α-cristobalite SiO2(101) with 4.9 single silanols per nm², band of the bend of OH bonded to Ge (one mode per cell) at the reacting site before the step Ge-O-H* + Hf(NMe2)4 → Ge-O-Hf(NMe2)3* + HNMe2 (earlier: GeCl4 binds at O-H and loses Cl as HCl, then H2O replaces the grafted group's Cl with OH, releasing HCl (three times)), 1.6 nm² cell | r2SCAN+rVV10 (remark: such values missed their lab check in r2SCAN+rVV10) | wave number (harmonic): 1275 cm-1